DFT results

Calculations on In<sub>2</sub>Al<sub>2</sub>NP<sub>3</sub> (space group C2) with HSE06 yield an average distance from the In site to the atoms in its nearest-neighbour shell of 2.252 Å.